Relaxed structures from a DFT study of the aqueous equilibrium [WO4]²⁻ + C3H6O3 ⇌ [WO3(C3H4O3)]²⁻ + H2O; ligand, in any protonation state: L-lactate

They can include metastable forms and fragments. Learned potentials proposed many of the starting structures.

A dissolved species (3 C, 4 H, 6 O and 1 W atoms, charge -2, singlet), relaxed in B3LYP-D4 in a continuum of water:
14
pbc="F F F"
W -0.548 -1.83 -1.074
O -0.723 -0.623 0.482
C -0.329 0.732 0.536
C 0.764 0.942 1.582
C 0.132 1.173 -0.857
O 0.148 0.23 -1.723
O 0.455 2.352 -1.082
H -1.209 1.349 0.797
H 1.036 2.006 1.648
H 1.663 0.361 1.321
H 0.405 0.613 2.569
O -1.167 -3.201 -0.13
O -1.673 -1.719 -2.443
O 1.045 -2.385 -1.626

A dissolved species (3 C, 6 H, 7 O and 1 W atoms, charge -2, singlet), relaxed in B3LYP-D4 in a continuum of water:
17
pbc="F F F"
W 0.019 1.919 -0.432
O 0.727 0.037 -0.608
C 0.039 -1.127 -0.238
C 0.812 -1.915 0.823
C -1.374 -0.764 0.252
O -1.634 0.488 0.279
O -2.175 -1.66 0.582
H -0.101 -1.774 -1.127
H 0.934 -1.313 1.737
H 0.286 -2.846 1.08
H 1.81 -2.174 0.438
O 0.56 1.781 1.488
O 1.463 2.726 -1.033
O -0.859 1.584 -2.197
O -1.13 3.206 -0.059
H 1.126 1.018 1.676
H -0.503 0.813 -2.661

A dissolved species (3 C, 6 H, 7 O and 1 W atoms, charge -2, singlet), relaxed in B3LYP-D4 in a continuum of water:
17
pbc="F F F"
W 1.685 0.064 -1.179
O 0.369 1.044 0.009
C -0.154 0.537 1.208
C -1.68 0.615 1.244
C 0.352 -0.895 1.41
O 1.135 -1.314 0.48
O 0.027 -1.565 2.404
H 0.25 1.12 2.062
H -2.066 0.26 2.211
H -2.12 0 0.442
H -2.002 1.658 1.104
O 2.093 -1.456 -2.032
O 1.458 1.24 -2.496
O 3.215 0.547 -0.43
O -0.622 -0.78 -1.872
H -1.289 -0.088 -1.744
H -0.649 -0.986 -2.82

A dissolved species (3 C, 6 H, 7 O and 1 W atoms, charge -2, singlet), relaxed in B3LYP-D4 in a continuum of water:
17
pbc="F F F"
W 0.844 1.358 -0.887
O -0.668 0.945 0.308
C -0.693 -0.107 1.243
C -1.966 -0.939 1.098
C 0.576 -0.962 1.092
O 1.4 -0.542 0.204
O 0.754 -1.965 1.804
H -0.652 0.318 2.266
H -2.848 -0.293 1.224
H -2.002 -1.728 1.864
H -2.01 -1.407 0.102
O 2.509 1.044 -1.94
O 1.852 2.21 0.297
O 0.122 -0.078 -2.193
O 0.02 2.645 -1.752
H 2.331 0.478 -2.705
H 0.432 -0.978 -2.025

A dissolved species (3 C, 6 H, 7 O and 1 W atoms, charge -2, singlet), relaxed in B3LYP-D4 in a continuum of water:
17
pbc="F F F"
W -1.32 1.21 -0.626
O 0.198 0.764 0.613
C 1.112 -0.285 0.437
C 1.085 -1.246 1.628
C 0.815 -1.017 -0.883
O -0.203 -0.586 -1.526
O 1.545 -1.955 -1.26
H 2.135 0.13 0.337
H 0.088 -1.704 1.73
H 1.314 -0.696 2.553
H 1.831 -2.044 1.504
O -2.379 1.073 -2.033
O -1.941 2.567 0.305
O 0.094 2.212 -1.638
O -2.328 -0.253 0.299
H -0.135 2.367 -2.565
H -1.91 -0.537 1.125

A dissolved species (3 C, 6 H, 7 O and 1 W atoms, charge -2, singlet), relaxed in B3LYP-D4 in a continuum of water:
17
pbc="F F F"
W -1.433 1.136 -0.513
O 0.168 0.74 0.635
C 1.152 -0.222 0.361
C 1.29 -1.221 1.511
C 0.831 -0.927 -0.969
O -0.244 -0.54 -1.543
O 1.598 -1.801 -1.418
H 2.128 0.283 0.211
H 1.531 -0.684 2.441
H 2.096 -1.941 1.307
H 0.349 -1.774 1.658
O -2.535 0.996 -1.885
O -2.103 2.401 0.508
O -0.199 2.28 -1.601
O -2.243 -0.429 0.447
H 0.618 2.511 -1.135
H -3.003 -0.809 -0.016

A dissolved species (3 C, 6 H, 7 O and 1 W atoms, charge -2, singlet), relaxed in B3LYP-D4 in a continuum of water:
17
pbc="F F F"
W 0.409 -1.611 -0.149
O 0.337 -0.011 1
C -0.151 1.246 0.596
C 0.955 2.301 0.633
C -0.761 1.127 -0.809
O -1.333 2.094 -1.338
O -0.617 -0.025 -1.356
H -0.969 1.552 1.275
H 1.371 2.367 1.65
H 1.766 2.035 -0.064
H 0.557 3.288 0.355
O 1.901 -1.237 -1.028
O 0.942 -2.691 1.129
O -1.622 -1.922 0.284
O -0.078 -2.82 -1.654
H -1.722 -2.551 1.012
H -0.985 -3.141 -1.535

A dissolved species with 12 outer waters (3 C, 28 H, 18 O and 1 W atoms, charge -2, singlet), relaxed in B3LYP-D4 in a continuum of water:
50
pbc="F F F"
W 0.077 -1.413 -0.708
O -0.263 -0.029 0.668
C -0.101 1.368 0.488
C 1.102 1.878 1.276
C 0.042 1.641 -1.005
O 0.057 0.591 -1.731
O 0.154 2.801 -1.451
H -1.017 1.878 0.833
H 1.215 2.964 1.145
H 2.022 1.378 0.936
H 0.957 1.668 2.346
O 0.014 -2.714 0.505
O -1.163 -1.876 -1.877
O 1.691 -1.587 -1.43
O -0.141 0.795 -4.477
H 0.612 1.376 -4.682
H -0.111 0.743 -3.494
O -2.367 -4.083 0.904
H -2.201 -4.474 1.791
H -1.522 -3.62 0.696
O -1.65 -4.905 3.502
H -1.015 -4.143 3.507
H -2.334 -4.664 4.146
O 0.088 -2.804 3.251
H -0.458 -2 3.39
H 0.171 -2.827 2.267
O -0.579 4.959 0.065
H -0.274 4.182 -0.466
H 0.199 5.533 0.136
O -1.548 -0.553 2.982
H -1.586 0.265 3.499
H -1.061 -0.323 2.15
O -0.343 -2.009 -4.574
H -0.639 -2.058 -3.639
H -0.182 -1.049 -4.697
O 3.811 -1.146 0.337
H 3.068 -1.307 -0.287
H 4.419 -0.578 -0.16
O -3.767 -1.799 1.744
H -3.059 -1.319 2.222
H -3.321 -2.614 1.417
O -1.403 4.136 2.58
H -0.742 3.501 2.892
H -1.079 4.408 1.688
O 1.915 2.67 -3.598
H 2.514 3.431 -3.588
H 1.273 2.828 -2.867
O 3.207 0.21 -2.994
H 2.599 -0.353 -2.471
H 2.719 1.043 -3.167

A dissolved species with 12 outer waters (3 C, 28 H, 18 O and 1 W atoms, charge -2, singlet), relaxed in B3LYP-D4 in a continuum of water:
50
pbc="F F F"
W 1.225 -0.527 -0.061
O 0.815 0.681 1.423
C 0.669 2.084 1.334
C 1.663 2.799 2.244
C 0.841 2.486 -0.131
O 1.166 1.514 -0.898
O 0.668 3.656 -0.515
H -0.361 2.352 1.627
H 1.514 3.887 2.193
H 2.697 2.566 1.944
H 1.513 2.475 3.285
O 1.187 -1.935 1.032
O -0.006 -0.926 -1.281
O 2.853 -0.624 -0.778
O -2.818 0.857 0.848
H -2.747 -0.015 0.389
H -2.47 0.692 1.756
O -2.583 -1.543 -0.492
H -1.657 -1.401 -0.794
H -2.531 -2.3 0.133
O -1.403 0.849 -2.872
H -1.553 0.38 -3.707
H -0.872 0.223 -2.324
O -1.832 0.349 3.392
H -1.424 -0.552 3.294
H -2.55 0.23 4.031
O -5.463 1.506 1.036
H -5.904 0.719 1.388
H -4.506 1.249 0.975
O 3.943 1.086 -2.593
H 3.541 0.457 -1.943
H 4.612 0.564 -3.061
O 0.183 -4.335 0.213
H 0.614 -3.49 0.497
H 0.673 -5.032 0.673
O -0.704 -2.103 3.048
H 0.02 -2.002 2.386
H -1.354 -2.669 2.579
O -2.221 -3.669 1.288
H -2.842 -4.403 1.409
H -1.401 -4.06 0.891
O 4.175 -3.033 -0.848
H 4.997 -2.862 -1.33
H 3.714 -2.161 -0.831
O -0.093 3.289 -3.213
H -0.575 2.436 -3.102
H 0.206 3.511 -2.302
O 2.204 2.265 -4.466
H 2.757 1.845 -3.772
H 1.421 2.631 -3.994

A dissolved species with 12 outer waters (3 C, 30 H, 19 O and 1 W atoms, charge -2, singlet), relaxed in B3LYP-D4 in a continuum of water:
53
pbc="F F F"
W 0.986 1.544 -0.233
O 1.903 -0.264 -0.106
C 1.251 -1.503 0.008
C 1.641 -2.227 1.3
C -0.262 -1.289 -0.063
O -0.647 -0.075 -0.083
O -1.037 -2.273 -0.087
H 1.521 -2.14 -0.854
H 1.342 -1.636 2.18
H 1.159 -3.214 1.354
H 2.732 -2.368 1.326
O 0.892 1.398 1.77
O 2.472 2.481 -0.337
O 0.732 1.166 -2.141
O -0.321 2.727 -0.198
H 1.451 0.693 2.13
H 1.225 0.423 -2.578
O -2.943 3.22 0.328
H -1.99 3.08 0.104
H -3.256 2.316 0.53
O 0.816 -3.23 -3.532
H 1.306 -3.879 -4.059
H 0.544 -3.717 -2.714
O -2.897 4.569 2.721
H -2.927 4.096 1.852
H -3.331 5.418 2.553
O 4.137 -0.672 -1.521
H 4.619 0.162 -1.624
H 3.374 -0.454 -0.923
O 2.109 -0.782 -3.458
H 2.898 -0.84 -2.875
H 1.68 -1.669 -3.419
O -1.515 1.182 3.02
H -2.163 1.049 2.295
H -0.648 1.302 2.554
O -1.437 -1.439 3.795
H -1.419 -0.475 3.555
H -0.576 -1.779 3.509
O -0.057 -4.515 -1.257
H 0.684 -4.843 -0.725
H -0.408 -3.739 -0.75
O -3.168 -2.199 1.723
H -2.619 -1.999 2.517
H -2.496 -2.293 1.012
O -3.175 0.46 0.803
H -3.423 -0.417 1.17
H -2.313 0.275 0.36
O 2.387 5.24 -0.402
H 3.308 5.527 -0.49
H 2.437 4.256 -0.38
O -1.856 1.173 -3.003
H -0.913 1.163 -2.703
H -1.809 1.007 -3.956

A dissolved species with 12 outer waters (3 C, 30 H, 19 O and 1 W atoms, charge -2, singlet), relaxed in B3LYP-D4 in a continuum of water:
53
pbc="F F F"
W 0.311 0.678 -0.088
O 0.906 -1.135 0.607
C 0.31 -1.814 1.684
C 1.287 -1.997 2.85
C -0.939 -1.046 2.133
O -1.112 0.09 1.566
O -1.707 -1.517 2.992
H -0.037 -2.809 1.346
H 1.612 -1.02 3.238
H 0.813 -2.563 3.664
H 2.171 -2.553 2.508
O 1.432 1.406 1.369
O 1.499 0.818 -1.388
O -1 -0.335 -1.168
O -0.64 2.176 -0.135
H 2.28 0.94 1.556
H -0.633 -1.082 -1.7
O 0.136 2.88 3.308
H 0.625 2.341 2.642
H -0.663 3.178 2.83
O -2.088 2.801 -2.399
H -1.536 2.766 -1.585
H -2.733 2.078 -2.224
O -3.659 1.183 1.301
H -3.399 2.119 1.419
H -2.808 0.713 1.459
O -1.604 -4.12 3.854
H -0.683 -4.321 4.078
H -1.582 -3.184 3.538
O -2.119 3.544 1.628
H -1.581 3.108 0.917
H -2.247 4.458 1.335
O -0.816 -0.623 -4.922
H -0.354 -0.721 -5.767
H -0.482 0.233 -4.542
O 0.092 -2.23 -2.863
H -0.234 -1.746 -3.66
H 1.044 -1.995 -2.821
O 2.736 -1.231 -2.645
H 3.202 -0.952 -3.446
H 2.35 -0.407 -2.255
O -3.528 0.578 -1.465
H -2.631 0.16 -1.41
H -3.701 0.839 -0.533
O 0.083 1.675 -3.764
H -0.715 2.084 -3.351
H 0.627 1.394 -3
O 3.938 0.213 1.685
H 3.875 -0.53 1.035
H 4.574 0.833 1.297
O 3.411 -1.908 0.013
H 2.464 -1.7 0.227
H 3.454 -1.742 -0.95
